First-principles data

[HSE] Mg4Pt2Ag (space group R-3m): electronic DOS in a window of about ±0.2 eV centered on the Fermi energy = 0.309 states/eV per atom
[SevenNet-l3i5 (machine-learned potential)] Sc4WRu5 (space group P4/mmm): V/N = 16.2 A^3/atom